Within r2SCAN, CuRhSrSb2 (No. 129) is found to have an average volume of strontium atoms by Bader partitioning of 19.1 Å^3, an average volume of rhodium atoms by Bader partitioning of 22.4 Å^3, an average volume of copper atoms by Bader partitioning of 17.0 Å^3 and an average volume of antimony atoms by Bader partitioning of 26.6 Å^3.

langasite-type NbAl3Sr3Si2O14 was studied in r2SCAN, where its average volume of strontium atoms by Bader partitioning equals 17.0 Å^3, its average volume of aluminum atoms by Bader partitioning equals 3.5 Å^3, its average volume of niobium atoms by Bader partitioning equals 8.7 Å^3, its average volume of silicon atoms by Bader partitioning equals 2.8 Å^3 and its average volume of oxygen atoms by Bader partitioning equals 15.6 Å^3.